Formula; Space group; Case; Method; Remark; Core-level O 1s binding-energy shift (relative to the perfect crystal) [eV]; Initial-state part of the O 1s shift (relative to the perfect crystal) [eV]; Final-state (screening) part of the O 1s shift (relative to the perfect crystal) [eV]
rutile TiO2; P42/mnm; Al on Ti's site next to a vacancy of O, charge +1, atom: O with 1 Al at 1.87 Å and 2 Ti at 1.93 to 1.98 Å, 1.9 Å from the defect; r²SCAN ΔSCF; such values missed their lab check; 0.04; -0.22; 0.26